Within HISS, an O vacancy with added H and OH near the interface of SiO2 on Si(001) (model 2) (0.8 Å into the Si from interface 1) (remark: one site in one model; one charge is only metastable; a lower structure may be missing; its rebonding leaves an atom further out short of a bond; the same calculation in HSE06 missed its lab check) is found to have a defect level (0/-1) above E_V of silicon of 3.64 eV, a defect level (0/-2) above E_V of silicon of 2.67 eV and a defect level (-1/-2) above E_V of silicon of 1.70 eV.